Simulation summary

[HSE06 hybrid DFT] CsRbV2N4 in F-43m (remark: doubtful: the cell and its end members may not have kept one structure): energy of mixing from RbVN2 and CsVN2 in the I-42d structure = -1.613 meV/atom